First-principles data

## InAlB2N4 (space group I-42m)
DD-RSH-CAM results
computed Eg (direct): 4.622 eV

## InSc2N3 (space group P-3m1, trigonal)
evGW@r2SCAN results
computed Eg (direct): 3.724 eV

## ZrLi2I6 (space group R-3, rhombohedral)
rVV10 results
computed Eg (direct): 1.597 eV

## RaLi2GeSe4 (space group I-42m, tetragonal), +0.8% biaxial strain in the (001) plane
B3PW91 results
computed Eg (direct): 2.832 eV
strain energy: 0.569 meV atom⁻¹
⟨σ∥⟩ (tension positive): 0.474 GPa